With r²SCAN, we obtain for LaGaTe2 (space group P21/m) a density of 6.43 g/cm³, an energy above competing phases of 39 meV/atom and a cohesive energy of 4.08 eV/atom.

Calculations on HgAu2SnSe3S (space group Cm) with r2SCAN+rVV10 yield a density of 7.83 g/cm³, an energy above competing phases of 123 meV/atom and a cohesive energy of 3.02 eV/atom.

With r²SCAN, we obtain for CeMnSi2 (space group Cmcm) a density of 5.59 g/cm³, an energy above competing phases of -18 meV/atom, a cohesive energy of 4.79 eV/atom and a states at Fermi level of 0.70 per eV per atom.

Calculations on Ta2Pt3S8 (space group Pbam) with r2SCAN+rVV10 yield a density of 7.76 g/cm³, an energy above competing phases of -17 meV/atom and a cohesive energy of 5.45 eV/atom.